First-principles data

tetragonal Ag2Pt2B [P4/mbm, #127] by DFT (r2SCAN) → density 13.4 g/cm³
orthorhombic Cu4Ni3Ca2 [Fmmm, #69] by DFT (r2SCAN) (remark: elastically unstable) → density 6.44 g/cm³
Cr2MnCo5 [I4/mmm] by DFT (r2SCAN) → density 7.96 g/cm³
SrBiGaO5 [C2/c] by DFT (r2SCAN) (remark: elastically unstable) → density 6.41 g/cm³
orthorhombic Ag2O5Se [Pnnm, #58] by DFT (r2SCAN) → density 4.58 g/cm³
trigonal AuAsTeO6 [P-31c, #163] by DFT (r2SCAN) → density 6.99 g/cm³
Sr2AuGa7 [P4mm] by DFT (r2SCAN) → density 6.81 g/cm³
orthorhombic KHSiO3 [Cmce, #64] by DFT (r2SCAN) → density 2.48 g/cm³